r2SCAN meta-GGA run on rhombohedral Co9Zr2Hf (No. 166) finished: formation energy = -0.06 eV atom⁻¹
HSE06 hybrid DFT run on tetragonal TaAlSr2O6 (No. 123), started as P4/mmm (form 1) finished: formation energy = -3.16 eV atom⁻¹
HSE06 hybrid DFT run on cubic V4Co3CaO12 (No. 204) (remark: doubtful: the run may have ended in a false, metastable or unconverged electronic or spin state) finished: largest local spin magnetic moment μ_spin = 1.105 Bohr magnetons
GGA-PBEsol run on tetragonal Ga3Co4Cr (No. 123) finished: single-crystal elastic constant C13 = 194.2 GPa, single-crystal elastic constant C33 = 237.1 GPa, single-crystal elastic constant C44 = 131.5 GPa, largest local spin magnetic moment μ_spin = 1.451 Bohr magnetons, ν_VRH = 0.339, aggregate compressional wave velocity VP = 5.851 km/s
PBEsol+SOC run on FeGaI6 (Cm), at 2 GPa finished: magnetization M = 0.61 μB per atom
r2SCAN meta-GGA run on trigonal Sn3Pt3Cu4Ag2 (No. 156) finished: near-Fermi-level density of states (DOS, window half-width ≈ 0.4 eV) = 0.287 states/eV per atom
HSEsol run on tetragonal Cu2LuGeP (No. 107) finished: near-Fermi-level density of states (DOS, window half-width ≈ 0.2 eV) = 0.396 states/eV per atom
r2SCAN meta-GGA run on tetragonal PbGaAlZnLa (No. 99), on the lattice of LaZnAlGaGe finished: average distance from each atom to its closest neighbor = 2.617 Å, average distance from the Pb site to its 5 nearest neighbors = 2.705 Å
HSE06 hybrid DFT run on monoclinic Ag2BaGeSSe3 (No. 8), -2.25% uniaxial strain along [100] finished: a-axis lattice constant = 8.240 Å, b-axis length = 10.10 Å, c-axis lattice parameter = 6.458 Å, ρ = 5.536 g/cm3, average distance from each atom to its closest neighbor = 2.512 Å, shortest Ge nearest-neighbour distance = 2.213 Å
r2SCAN meta-GGA run on Cu2ZnSiSe4 (Pmn21), +1% biaxial strain in the (010) plane finished: average volume per atom = 21.4 Å^3/atom
HSE06 hybrid DFT run on triclinic GaYI2Cl2 (No. 2), -1% biaxial strain in the (001) plane (remark: doubtful) finished: electron effective mass m* = 1.35 m₀
r2SCAN+D3(BJ)+SOC run on tetragonal Ag3Au4Pd (No. 139), +2.4% biaxial strain in the (001) plane, other dimensions held finished: theoretical band-gap energy = 0.00 eV
PBEsol+D3(BJ) run on orthorhombic GaB2As3 (No. 44), on the lattice of GaB2P3 (remark: doubtful: the gap is so narrow that the bands may be crossed or inverted) finished: theoretical direct band gap = 0.380 eV
rSCAN run on tetragonal GaFe6Ge (No. 123) finished: formation energy = -0.11 eV atom⁻¹
GGA-PBEsol run on tetragonal Cu2NiFe (No. 119) finished: average volume per atom = 11.1 Å^3/atom
PET-OMAD-S (machine-learned potential) run on PtPdSi (F-43m) finished: incompressibility = 196 GPa
r2SCAN+D3(BJ) run on orthorhombic C8O4Te2 (No. 58), +1% biaxial strain in the (001) plane finished: theoretical band-gap energy = 0.93 eV
r2SCAN meta-GGA run on tetragonal Fe3Pb4O8F (No. 123), at 3 GPa finished: magnetization M = 0.91 μB per atom
PET-MAD-S 1.6 (machine-learned potential) run on tetragonal VMo2Si2 (No. 127), -2.4% biaxial strain in the (001) plane finished: E_strain = 17.46 meV atom⁻¹, average in-plane stress (tensile positive) = -8.885 GPa
HSE06 hybrid DFT run on tetragonal In3Ga2N5 (No. 139) finished: average volume per atom = 11.4 Å^3/atom
MACE-MPA-0 (machine-learned potential) run on rhombohedral ScKSSe (No. 160) finished: softest optical mode frequency at q = 0 (negative if unstable) = 101.9 cm-1
rev-vdW-DF2 run on orthorhombic SbH3 (No. 40) (remark: doubtful) finished: theoretical band-gap energy = 2.36 eV
sX-LDA run on monoclinic Sc3AsS3 (No. 8) finished: theoretical band-gap energy = 2.07 eV
EAM (force field) run on cubic NiTa7 (No. 229) finished: average volume per atom = 17.2 Å^3/atom